Calculations on an F atom (bonded to C; F-C 1.32 Å; one of 3 alike) of intact adsorbed hexafluoroacetylacetone (enol) on bare β-Ga2O3 (010) surface (adsorption density 0.73 nm⁻²) with r2SCAN ΔSCF on r2SCAN+rVV10 geometries (remark: not checked against measurements; the surface is metastable, as it has a lower form; at best metastable, as a reacted form is lower; a bond of the surface opens) yield a ΔEB(F 1s) vs. F bonded to C in gas-phase Hhfac, mean of 3 alike atoms of -0.06 eV, an initial-state part of the F 1s shift (relative to F bonded to C in gaseous Hhfac, a mean over 3 such atoms) of 0.78 eV and a final-state (screening) part of the F 1s shift (relative to F bonded to C in gaseous Hhfac, a mean over 3 such atoms) of -0.84 eV.
Calculations on a Tc atom occupying a Zr lattice site in monoclinic zirconia (P21/c, no. 14) (charge -3, spin 1, about C1 symmetry, nucleus: Zr with 7 O at 2.05 to 2.29 Å, 3.19 Å from the atom with the most spin) with PBEsol on HSE06 geometries (remark: not checked against measurements; this charge is never the stable one; the ground state is unsure) yield an e²qQ/h (⁹¹Zr) of -25.8 MHz.
Calculations on a 3-atom Re cluster on bare wurtzite ZnO(10-10) (unreacted with the surface) with rev-vdW-DF2 (remark: the same calculation in r2SCAN+rVV10 missed its lab check; rests on an intact structure that is metastable against reacting with the surface; the flat form may be barely stable, or a saddle) yield an E(heaped or upright) − E(flat-lying) of -0.17 eV.
With r2SCAN+rVV10, we obtain for a free-standing (110) film of 6 cation layers cut from rutile (P42/mnm) GeO2 (2×1 cell, bare, doped with 1 Hf for Ge per 36 Å² cell, dopants in the second cation layer) (remark: not checked against measurements; the k-mesh can miss a band edge) an IP (surface near the dopants) of 8.14 eV, an ionization potential on the side away from the dopants of 8.21 eV, an electron affinity (EA) at the face closest to the dopants of 5.97 eV, an electron affinity Eea of the film face away from the dopants of 6.04 eV and a calculated band gap (counting any surface states) of 2.17 eV.
With LAK on r2SCAN geometries, we obtain for a Zn atom (bonded to 4 O; 2.46 Å from the defect) at interstitial H (charge -1; as a hydroxyl; nearest metals Ga at 2.3 Å, Zn at 2.5 Å, In at 2.6 Å, In at 2.8 Å and Zn at 2.8 Å) in In-Ga-Zn oxide (amorphous, 3:1:2 metal atomic ratio) (remark: such values missed their lab check; a learned potential made the glass; it may ionize in a larger cell; metals trap two of the electrons, and in HSE06 such forms are almost never as stable as charge +1) a ⁶⁷Zn quadrupole coupling C_Q (eQV_zz/h) of 14.7 MHz.
With transition-state theory on r2SCAN+rVV10, we obtain for a single Bi adatom at a type-A step edge (square microfacet) of Au(111) (remark: this method missed its lab check on barriers) a step-edge diffusion hop rate per path along the lower side of the step at 25 °C of 2900 s⁻¹, a step-edge diffusion hop rate per path along the lower side of the step at 100 °C of 180000 s⁻¹, a step-edge diffusion hop rate per path along the lower side of the step at 250 °C of 1.9e+07 s⁻¹ and a step-edge diffusion hop rate per path along the lower side of the step at 400 °C of 2.5e+08 s⁻¹.
With r2SCAN molecular dynamics, we obtain for the recoil ejection of AlF from the surface of rearranged form of amorphous Al2O3 with F, then modified (O replaced by 2 F: 0.9 per nm²) (kick along the outward normal to the group AlF as a whole with ligands that it shared with its neighbours, which has 3 Al-O, 1 Al-F and 1 F-Al bonds to the surface and whose Al lies 3.95 Å below the highest atom, 1.11 nm² cell at 0 K, one trajectory after a recoil of 27.5 eV) (remark: a learned potential made the glass) a spin magnetic moment within the atom-centered spheres of the AlF at 5.09 fs into the trajectory of 0.00 μB, a spin magnetic moment within the atom-centered spheres of the AlF at 10.61 fs into the trajectory of 0.00 μB, a spin magnetic moment within the atom-centered spheres of the AlF at 16.87 fs into the trajectory of 0.00 μB, a spin magnetic moment within the atom-centered spheres of the AlF at 23.86 fs into the trajectory of 0.13 μB, a spin magnetic moment within the atom-centered spheres of the AlF at 33.2 fs into the trajectory of 0.30 μB and a spin magnetic moment within the atom-centered spheres of the AlF at 43.93 fs into the trajectory of 0.37 μB.
With HSE06 on r2SCAN geometries, we obtain for an O atom (bonded to 1 In and 2 Ga at 1.80 to 2.10 Å) in In-Ga-Zn oxide (amorphous, 2:3:1 metal atomic ratio) (quenched structure 6, no defects) (remark: such values missed their lab check; a learned potential made the glass) a C_Q (e²qQ/h) of ¹⁷O of 4.91 MHz.
With DFT (r2SCAN), we obtain for antipolar o-Hf0.75Zr0.25O2 (Pbca) with Ti substituted at 6.25% of the cation sites (cell and ions relaxed to zero stress, single Hf23Zr7Ti2O64 SQS cell) (remark: not checked against measurements) a calculated band gap (counting any defect levels) of 3.37 eV.
Calculations on an O atom (bonded to 2 In, 1 Ga and 1 Zn; 3.44 Å from the defect) at interstitial H (charge -1; as H on metal; nearest metals In at 1.8 Å, Zn at 2.0 Å, In at 2.6 Å, Ga at 3.0 Å and Ga at 3.2 Å) in In-Ga-Zn oxide (amorphous, 4:1:1 metal atomic ratio) with DFT (r2SCAN) (remark: not checked against measurements; a learned potential made the glass; usually not the lowest form at this charge; without the cell's charged background, about 0.2 eV higher per unit of positive charge; with the core hole its sign may differ) yield an O 1s XPS binding energy shift (initial-state approximation) referenced to the mean of all O sites in the defect-free film of 0.13 eV and an initial-state O 1s core-level shift (CLS) from the same atom's binding energy in the pristine structure of 0.12 eV.
Calculations on chd* → cyclo[CH2CHCHCHCHCH]* + H* on Ir(111) with 6.8 Cl nm⁻² preadsorbed (1.03 nm² cell, chd: 1,3-cyclohexadiene) with harmonic transition-state theory on r2SCAN+rVV10//rev-vdW-DF2 (remark: the same calculation in rev-vdW-DF2 missed its lab check on clean surfaces' barriers; the barrier may be too high, as the path starts above the reactants' lowest state; the layer rearranges into a higher form than its reference, and a lower one may exist; any barrier to entering the layer is left out; may be too fast, as any rise to the separated fragments isn't counted) yield a base-10 logarithm of the reaction probability per incident gas molecule at 300 °C, if not blocked by the layer of 0.0.
With rev-vdW-DF2, we obtain for a single P adatom on monolayer MoTe2 (remark: not checked against measurements) an adsorption energy relative to the free atom (negative = bound) of -0.817 eV.
With RPBE on rescaled r2SCAN geometries, we obtain for a free-standing 1.73 nm thick (100) film of NbAs (I41md) (10 atomic layers, 300 K, current along [010]) (remark: not checked against measurements; functionals differ widely on its moments; very sensitive to the Fermi level) a ballistic conductance per unit width of 3.45 G₀/nm, a conductance per unit cross-section in the ballistic limit of 0.153 ×10¹⁵ S/m², a ballistic conductance per area normalized to the bulk value of 2.86, a fraction of bulk conductivity at the same constant scattering time of 1.07 and a G↑/(G↑ + G↓) in the ballistic limit (↑ = majority spin) of 42 %.
Calculations on the reaction CH3OH* → CH3* + OH* on Ru(10-15) precovered with 0.6 cymene per nm² (1.69 nm² cell, cymene: p-cymene) with RPBE//rev-vdW-DF2 (remark: the search may have missed a lower arrangement of the layer) yield an activation energy from the adsorbed reactant of 1.54 eV, an Ea,rev (from separately adsorbed products) of 2.73 eV and an apparent activation barrier, referenced to the gas-phase reactant of 1.24 eV.
With DFT (r2SCAN), we obtain for a Ga atom (neighbours O at 1.92, 1.92, 1.93, 1.94 and 2.02 Å; nearest metal Zn at 3.11 Å; 4.55 Å from the defect) at an O vacancy with one H 2.8 Å away (charge 0; as H on metal; the missing O was bonded to 1 In, 1 Ga and 2 Zn; the metals nearest to the vacant site are Ga at 2.0 Å, In at 2.0 Å, Zn at 2.2 Å, Zn at 2.5 Å and In at 3.6 Å) in In-Ga-Zn oxide (amorphous, 3:2:1 metal atomic ratio) (remark: a learned potential made the glass; it may ionize in a larger cell; this form is never the stable one in HSE06) a s contribution to the local spin moment in the PAW sphere of 0.006 electrons, a p contribution to the atom's net spin in its projector augmented-wave (PAW) sphere of 0.005 electrons and a local d spin magnetization in the PAW sphere of 0.002 electrons.
Calculations on Sc,H-codoped monoclinic Hf0.5Zr0.5O2 (P21/c) with Sc on 3.12% of cation sites and H on 1.56% of anion sites (cell and ions relaxed to zero stress, single Zr16Hf15ScO63H SQS cell) with hybrid DFT (HSE06) (remark: not checked against measurements) yield a tr(ε∞)/3 of 4.39.
With DD-r2SCAN, we obtain for a complex of a Zr atom occupying a Si lattice site and a Zr atom occupying a Si lattice site in α-quartz silica (P3221, no. 154) (ground-state structure at each charge state q) (remark: the pair may not be bound; not checked against measurements) an E(0/+) - E_VBM of 2.62 eV.
Calculations on the first TS of the aqueous WO2(OH)-OWO2OH + HF reaction (W-O bond breaking, cluster model of WO3) (6 further explicit waters, etchant at 1 mol/L, a path on which the metal first binds the new group; at this point: W-F forms and H transfer) with B3LYP-D4/C-PCM yield a W–O distance to the leaving group of 1.877 Å, a magnitude of the imaginary frequency ν‡ of 96 cm-1, a tungsten–fluorine separation along the forming bond of 2.884 Å and an angle between the incoming and leaving groups at the reaction center of 73 degrees.
With rev-vdW-DF2 on r2SCAN+rVV10 geometries, we obtain for the reaction Si-Si + H2S → Si-SH + H-Si of one molecule with one Si-Si bond in a-Si:H with C_H = 10 at.% (simulation cell: H12Si108) (representative 2.29 Å Si–Si bond, attacked Si with 1 H + 3 Si neighbours, leaving Si with 4 Si at 103°, 113°, 123° to the bond) (remark: barely checked against measurements; a learned potential made the glass; probably about 0.2 eV too low, to judge by coupled cluster on molecules; the attacked bond doesn't fully break) a ΔE‡ relative to the molecule's lowest minimum beside the bond of 1.23 eV.
With r2SCAN-D4/SMD//B3LYP-D4, we obtain for the aqueous cleavage of the Ti-N bond of Ti(OOH)(OH)2-NHTi(OH)3 (a cluster model of titanium nitride in peroxide) by F⁻ (3 further explicit waters, etchant at 1 mol/L, a path on which the metal first binds the new group) (remark: this method missed its lab check; the change with temperature is unreliable; the metal has fewer neighbors than in many solids, so may react far more easily than its film; the metal may hold too few waters; ωB97M-V's barriers on metals are below measured ones; forms with a further bridge, which can be much lower, were left out) a log10 of the Eyring rate constant per bond (s⁻¹) at 80 °C and 1 M etchant of 7.9.
Calculations on an O vacancy with added H and F near the interface of GeO2 on Ge(001) (0.4 Å into the amorphous GeO2 from interface 1) with HISS (remark: one site in one model; the same calculation in HSE06 missed its lab check) yield a Fermi energy relative to the Ge VBM at which charge states +2 and 0 are equally stable of 0.15 eV.
Calculations on a K atom occupying a Si lattice site in molybdenum disilicide (I4/mmm, no. 139) (chemical potentials bounded by the elemental phases or spontaneous vacancy formation, competing compounds not considered) with PBEsol on r2SCAN geometries (remark: not checked against measurements; may not be converged with the cell's size) yield a dissolution energy of K from bulk K (Mo-rich) of 5.66 eV and a dissolution energy of K from bulk K (Si-rich) of 6.56 eV.
Calculations on vacancy-mediated migration of vanadium in titanium trialuminide (I4/mmm, no. 139) (initial configuration V on Al site plus V(Al), ground-state pair has V shifted to the Ti site) with DFT (r2SCAN) yield a Bader charge on V at the saddle point of 0.13 e, a local magnetic moment on V in the transition state of 1.81 μB, a transition-state relaxation volume of -1.3 Å^3, a minimum V-Al distance at the transition state of 2.68 Å and a minimum V-Ti distance at the transition state of 2.75 Å.
With r2SCAN-D4/SMD//B3LYP-D4, we obtain for the aqueous-phase hydrolysis of the Hf-O linkage by water in the Hf(OH)F2-OHf(OH)3 cluster representing HfO2 (3 extra explicit H2O, pure water, hydrolysis reaction) (remark: this method missed its lab check; the metal has fewer neighbors than in many solids, so may react far more easily than its film; the metal may hold too few waters; ωB97M-V's barriers on metals are below measured ones; forms with a further bridge, which can be much lower, were left out) an activation free energy at 25 °C (largest rise from the reactants or any earlier minimum) of 55.6 kJ/mol and a lg(k/s⁻¹) per bond from Eyring theory in pure H2O at 25 °C of 3.0.